Calculated properties

At the rev-vdW-DF2 level, surface-bound O atom on Si-terminated NiSi₂(111) shows a shortest adsorbate-to-substrate O–Si bond distance of 1.55 Å. According to transition-state theory on optB88-vdW//r2SCAN+rVV10, the reaction Mo-[C3H7Si]* + MoO2Cl2 → Mo-MoOCl2(O[C3H7Si])* at a full inhibitor layer of trichloro(propyl)silane (bound by Si(nPr)Cl3 → SiC3H7* + 3 Cl*; 2.0 per nm²) on bare (110) face of molybdenum (10 Pa gas pressure, 1.54 nm² cell) (remark: not checked against measurements; from a constrained structure, not a true saddle; the top may be a constrained point on the way into the layer; with estimated vibrations) has a log k (base 10, k in s⁻¹) for the surface reaction from the adsorbed state at 400 °C of 10.7. According to r²SCAN, an In atom (bonded to 5 O; to 6 O without the defect; 2.65 Å from the defect) at an O vacancy (charge +2; the missing O was bonded to 4 In; nearest metals In at 2.4 Å, Ga at 2.4 Å, In at 2.6 Å, In at 2.7 Å and In at 2.7 Å) in amorphous oxide with a metal composition of In:Ga:Zn = 3:1:1 (remark: not checked against measurements; a learned potential made the glass; the structure isn't a minimum in HSE06; without the cell's charged background, about 0.2 eV higher per unit of positive charge; with the core hole its sign may differ) has an In 1s binding energy shift without final-state effects, relative to the In average in the defect-free film of 0.13 eV and a ΔE_B(In 1s, initial state) with respect to the same site in the defect-free cell of 0.29 eV. According to r2SCAN+rVV10, a Cl atom (in Cl3Hf; bonded to Hf, and to Al of the surface; accepting an H bond from O; one of 2 alike) of the adsorbed product of the step O-H* + HfCl4 → O-HfCl3* + HCl on hydroxylated α-Al₂O₃(11̄02) (4.1 terminal OH/nm², 4.1 bridging OH/nm²) (0.82 nm⁻² coverage) (remark: the product may have lower forms) has a chlorine–hafnium bond length of 2.50 Å, a Cl–Al bond length to the surface of 2.39 Å, an acceptor···H separation in the H bond accepted from O–H of 2.49 Å and a height z (z = 0 at the top heavy atom of the adsorbate-free surface) of 0.7 Å.